chalcopyrite-type CuPN2 by a thermal average over PBEsol's bands (fitted to HSE06's, with spin-orbit coupling) → electron conductivity mass m*c 0.39 mₑ
Al2SeS (space group #156) by vdW-DF-cx → average volume per atom 25.6 Å^3/atom
Cu2ZnGeTe2S2 (space group Fmm2) by r2SCAN+rVV10 → modulus of rigidity 29 GPa, tensile modulus 77 GPa
Zr8C4N (space group #166) by r2SCAN → ρ 6.39 g cm⁻³, decomposition energy (negative if stable) 24 meV/atom, cohesive energy Ec 7.21 eV per atom, Fermi-level density of states 0.28 per eV per atom
Al11S16 (space group #115) by r2SCAN → ρ 2.73 g cm⁻³, decomposition energy (negative if stable) 30 meV/atom, cohesive energy Ec 4.41 eV per atom, Fermi-level density of states 0.11 per eV per atom
BaCuGa (space group #194), spin-orbit: if heavy by r2SCAN → line resistivity at 8 nm linewidth and 300 K (square cross-section, r2SCAN with any spin-orbit coupling correction) 48.9 uOhm cm
Sc2Co2Al(112) slab (space group #71) by r2SCAN → surface formation energy 1.63 J m-2
PrFeCo4 (space group #187) by r2SCAN → E_form -0.01 eV per atom